Q: What does MS1 give for cubic RhIr3(111) surface [Pm-3m, No. 221] (8.8 Å thick film) (remark: doubtful: it includes the strain energy of another functional's geometry)?
A: The surface energy is 2.59 J/m².

Q: What does vdW-DF-cx give for trigonal Ga2Mn2Si(0001) surface [P-3m1, No. 164] (10.0 Å thick film) (remark: doubtful: it includes the strain energy of another functional's geometry)?
A: The surface energy is 1.88 J/m².

Task: estimate the TPSS result for the (110) surface of zinc-blende AlAs [F-43m] (12.1 Å film).
Answer: surface energy 0.74 J/m²

Q: What does r2SCAN+D3(BJ)-ATM give for the (100) surface of RbAu2PSe4 [I222] (12.8 Å film)?
A: The surface energy is 0.35 J/m².

Task: estimate the HSE06 result for orthorhombic Al2NiPd6(001) surface [Fmmm, No. 69] (12.0 Å thick film) (remark: doubtful: it includes the strain energy of another functional's geometry).
Answer: surface energy 1.46 J/m²

Q: What does vdW-DF2 give for hexagonal GaNiZr(10-10) surface [P-62m, No. 189] (11.8 Å thick film) (remark: doubtful: it includes the strain energy of another functional's geometry)?
A: The surface energy is 1.61 J/m².

Task: estimate the r2SCAN+SOC result for tetragonal AuTa8(110) surface [I4/mmm, No. 139] (6.8 Å thick film) (remark: doubtful: it includes the strain energy of another functional's geometry).
Answer: surface energy 3.07 J/m²

Q: What does HSE06 give for rhombohedral Al5CuNi2(11-20) surface [R3m, No. 160] (4.2 Å thick film) (remark: doubtful: it includes the strain energy of another functional's geometry)?
A: The surface energy is 1.40 J/m².

Task: estimate the r²SCAN result for tetragonal RhMnSrGe2(100) surface [I-4m2, No. 119] (8.2 Å thick film) (remark: doubtful: it includes the strain energy of another functional's geometry).
Answer: surface energy 1.23 J/m²

Task: estimate the rSCAN result for the (100) surface of arsenopyrite-type RhP2 [P21/c] (10.6 Å film) (remark: doubtful: it includes the strain energy of another functional's geometry).
Answer: surface energy 1.16 J/m²

Q: What does PBEsol+D3(BJ) give for the (111) surface of Ca6Sn2O [Fm-3m] (11.2 Å film) (remark: doubtful: it includes the strain energy of another functional's geometry)?
A: The surface energy is 1.16 J/m².

Task: estimate the optB88-vdW result for the (100) surface of AgInSe2 [Pna21] (3.7 Å film) (remark: doubtful: it includes the strain energy of another functional's geometry).
Answer: surface energy 0.38 J/m²

Task: estimate the PET-MAD-S 1.6 (machine-learned potential) result for monoclinic La2S3(010) surface [C2/m, No. 12] (18.9 Å thick film).
Answer: surface energy 0.49 J/m²

Q: What does HSE06 give for tetragonal CuSrSeF(100) surface [P4/nmm, No. 129] (8.0 Å thick film)?
A: The surface energy is 0.56 J/m².

Q: What does r2SCAN+D3(BJ) give for tetragonal Pt4Rh4Mo(110) surface [I4/mmm, No. 139] (11.5 Å thick film) (remark: doubtful: it includes the strain energy of another functional's geometry)?
A: The surface energy is 2.80 J/m².

Q: What does GGA-PBEsol give for rhombohedral Co9Nb2Ta(0001) surface [R-3m, No. 166] (18.5 Å thick film)?
A: The surface energy is 2.92 J/m².